1. CrMoF$_{7}$ in P2$_{1}$: r²SCAN+U+rVV10 heat of formation -2.84 eV atom⁻¹
2. Cu3ZnO4 in P-43n: r²SCAN+rVV10 volume per atom 10.0 Å³ per atom
3. Ba5Ta2W2O13 in Cmcm: HSE06 theoretical direct gap E$_{g}$^dir 0.61 eV
4. Co$_{3}$TiS$_{5}$ in P$\bar{3}$m1: r²SCAN+rVV10 highest magnetic moment on any atom 1.90 Bohr magnetons, spontaneous magnetization 0.00 T, abs(P(E$_{F}$)) 0.00 %, ferromagnetic stabilization energy relative to the lowest competing magnetic order -25 meV per magnetic atom
5. Sr$_{4}$GeTe$_{2}$ in I$\bar{4}$2d: r²SCAN+rVV10 heat of formation -1.41 eV atom⁻¹
6. Bi$_{2}$Cu$_{4}$Te$_{3}$Se$_{2}$ in R$\bar{3}$m, (0001) facet: r2SCAN surface energy per unit area 0.04 J/m2
7. Cs$_{2}$NaMoCl$_{6}$ double perovskite in Fm$\bar{3}$m: r²SCAN+U+rVV10 volume per atom 27.9 Å³ per atom
8. ScTi$_{3}$O$_{6}$ in Cmmm: r²SCAN+U theoretical bandgap energy 0.88 eV
9. barium titanium germanate (Ba$_{2}$TiGe$_{2}$O$_{8}$) in P4bm: HSE06 theoretical direct gap E$_{g}$^dir 5.64 eV
10. Na$_{3}$MoO$_{4}$F in Pnma: r²SCAN+rVV10 net spin moment 0.00 μ_B/atom
11. Nb$_{3}$N$_{2}$ in C2/m: r2SCAN heat of formation -1.14 eV atom⁻¹
12. Ti4CoC4 in P4/nmm: PBEsol volumetric mass density 5.46 g/cm³, formation energy ΔE$_{cp}$ relative to the most competing phases 42 meV atom⁻¹, electronic density of states at the Fermi level N(E$_{F}$) 0.34 per eV per atom
13. Ni$_{2}$Pd$_{4}$In in Cmmm, (100) facet: PBEsol surface energy per unit area 1.79 J/m2
14. Ag$_{5}$TiS$_{4}$ in P$\bar{1}$: r²SCAN+rVV10 volume per atom 18.6 Å³ per atom
15. Sr$_{2}$Co$_{2}$ScN$_{3}$ in Pmc2$_{1}$: r2SCAN volumetric mass density 4.76 g/cm³, formation energy ΔE$_{cp}$ relative to the most competing phases 90 meV atom⁻¹, cohesive energy 4.83 eV atom⁻¹
16. Mg5Mo2O8 in P-3: r²SCAN+U heat of formation -2.66 eV atom⁻¹
17. Ca$_{3}$Pm$_{3}$Tl$_{2}$ON in P4mm, (101) facet: r²SCAN+rVV10 surface energy per unit area 1.26 J/m2
18. ZrNbSi$_{2}$ in P$\bar{1}$: r2SCAN volume per atom 16.6 Å³ per atom
19. Cr$_{5}$Ge in P4/mmm: r2SCAN heat of formation 0.08 eV atom⁻¹
20. ZrVGe$_{2}$ in Cmcm: r2SCAN volume per atom 16.9 Å³ per atom
21. ScAu$_{2}$Zn in Fm$\bar{3}$m, (211) facet: r2SCAN surface energy per unit area 1.24 J/m2
22. YMgNi$_{4}$ in F$\bar{4}$3m: r2SCAN heat of formation -0.34 eV atom⁻¹
23. V$_{2}$WO$_{7}$ in P2$_{1}$/c: r²SCAN+U+rVV10 (remark: the magnetic order is undecided) highest magnetic moment on any atom 0.82 Bohr magnetons, spontaneous magnetization 0.21 T, ferromagnetic stabilization energy relative to the lowest competing magnetic order 0.0 meV per magnetic atom
24. CuFeSc$_{2}$O$_{5}$ in Pna2$_{1}$: r²SCAN+U theoretical direct gap E$_{g}$^dir 0.90 eV